gaseous Mo(NtBu)2H(StBu) was studied in PBE0-D3(BJ), where its dipole moment of the molecule, μ equals 2.43 D, its ε_HOMO equals -6.73 eV, its computed HOMO-LUMO energy gap equals 5.00 eV, its ZPVE equals 1009.1 kJ mol⁻¹, its molar entropy under standard conditions of pressure, 298 K equals 647 J/(mol K) and its harmonic ν̃ of the most intense IR band equals 1270 cm^-1.
Within ωB97X-D3(BJ), gaseous Hf(OSiH2OSiH2Cl)Cp2Cl is found to have an electric dipole magnitude of 2.82 D.